| formula | symmetry | functional | enthalpy of formation [eV per atom] |
|---|---|---|---|
| tetragonal As2 Ba1 Mn1 Pd1 | P4/mmm | PBE | -0.68 |